Simulation summary

With SCAN, we obtain for NbPbNO2 in I4cm, tetragonal (remark: doubtful) an electron effective mass m* of 0.68 m_e. With DFT (r2SCAN), we obtain for La2LiC3O9F in P-6m2, hexagonal (remark: doubtful: two programs disagree under PBEsol) an electron effective mass m* of 1.80 m_e. With DFT-PBEsol, we obtain for W2InYO8 in P-3m1, trigonal (remark: doubtful) an electron effective mass m* of 1.43 m_e. With GAM, we obtain for Al2Cu2S2TeSe in Cm (remark: doubtful) an electron effective mass m* of 0.22 m_e. With rVV10, we obtain for SnZrTiS6 in Cm, monoclinic an electron effective mass m* of 0.72 m_e. Calculations on Mg4TeS2Se in Pmm2, orthorhombic with LAK yield an electron effective mass m* of 0.31 m_e. Calculations on Cd2AsP3 in C2 with GLLB-SC yield an electron effective mass m* of 0.29 m_e. With DFT-PBEsol, we obtain for TlNa2KBrCl3 in Pm, monoclinic (remark: doubtful) an electron effective mass m* of 0.72 m_e.